Simulation summary

Calculations on the band of the rock of CH3 bonded to Si (the 3rd highest in wavenumber of 3 such; one mode per cell) at the reacting site after the step SiMe3(NMe2) → SiMe3* + NMe2* on adsorbate-free monoclinic HfO₂(1̄11) (lateral cell size 1.3 nm²) with r2SCAN+rVV10 (remark: not checked against measurements; the product may have lower forms) yield an IR band intensity per simulation cell (electric field along the surface normal) of 0.1 km/mol.
Calculations on the band of the twist of CH2 bonded to C and Si (mixed with the rock of CH3 bonded to C; the lower in wavenumber of 2 such; one mode per cell) at the reacting site after the step N-H* + Si(nPr)Cl3 → N-Si(nPr)Cl2* + HCl on (0001)-oriented β-Si₃N₄ with 6.0 NH₂ and 6.0 NH surface species per nm² (lateral cell size 1.5 nm²) with r2SCAN+rVV10 (remark: not checked against measurements; the product may have lower forms) yield an IR band intensity per simulation cell (electric field along the surface normal) of 5.1 km/mol.
Calculations on the band of the C-H stretch of CH bonded to two C and Ru (4 modes per cell) at the reacting site after the step Si-H* + Ru(EtCp)(dmpd) → Si-Ru(EtCp)* + Hdmpd (dmpd = 2,4-dimethylpentadienyl) on H-terminated Si(100)-(2×1) (one H per dimer atom) (lateral cell size 1.2 nm²) with rev-vdW-DF2 (remark: not checked against measurements; the product may have lower forms) yield an IR band intensity per simulation cell (electric field along the surface normal) of 1.3 km/mol.
Calculations on the band of the skeletal bend at C bonded to O and Ru (mixed with the skeletal bend at Ru bonded to seven C and O; skeletal bend at CH bonded to two C and Ru; the highest in wavenumber of 3 such; 2 modes per cell) at the reacting site after the step O-H* + RuCpEt(CO)2 → O-Ru(C5H5)(CO)2* + C2H6 on α-cristobalite SiO₂(101) surface with 4.9 single silanol groups per nm² (lateral cell size 1.6 nm²) with rev-vdW-DF2 (remark: not checked against measurements; the product may have lower forms) yield an IR band intensity per simulation cell (electric field along the surface normal) of 20 km/mol.
Calculations on the band of the bend of OH bonded to Al and Mo (mixed with the bend of NH bonded to three Al; one mode per cell) at the reacting site after the step O-H* + MoO2Cl2 → O-MoO2Cl* + HCl on AlN(10-10), with one OH on each top Al and one H on each top N (0.9 nm² cell) with DFT-PBEsol (remark: not checked against measurements; the product may have lower forms) yield an IR band intensity per simulation cell (electric field along the surface normal) of 8.9 km/mol.
With r2SCAN+rVV10, we obtain for the band of the bend of CH bonded to two C and Ru (mixed with the C-C stretch of CH bonded to two C and Ru; the highest in wavenumber of 7 such; 2 modes per cell) at the reacting site after the step RuCp2 → Ru(C5H5)* + C5H5* on Ru(0001) with hcp-site O at one-quarter-monolayer coverage in a (2×2) arrangement (lateral cell size 1.0 nm²) (remark: not checked against measurements; the product may have lower forms) an IR band intensity per simulation cell (electric field along the surface normal) of 0.1 km/mol.
With r2SCAN+rVV10, we obtain for the band of the Mo-S stretch of S bonded to Ge and Mo (one mode per cell) at the reacting site after the step S-H* + MoO2Cl2 → S-MoO2Cl* + HCl on (2×1)-reconstructed Ge(100) surface with each dimer capped by one SH and one H and all SH on the same side of the row (lateral cell size 1.3 nm²) (remark: not checked against measurements; the product may have lower forms) an IR band intensity per simulation cell (electric field along the surface normal) of 0.6 km/mol.
Calculations on the band of the Hf-O stretch of OH bonded to Hf and two La (mixed with the skeletal bend at La bonded to eight O; one mode per cell) at the reacting site before the step O-HfCl3* + H2O → O-HfCl2(OH)* + HCl (earlier: HfCl4 binds at O-H and loses Cl as HCl) on hydroxylated (0001) face of La₂O₃ in the hexagonal phase with an areal density of 10.0 OH per nm² (lateral cell size 1.2 nm²) with r2SCAN+rVV10 (remark: not checked against measurements; one of several forms of this termination) yield an IR band intensity per simulation cell (electric field along the surface normal) of 2.0 km/mol.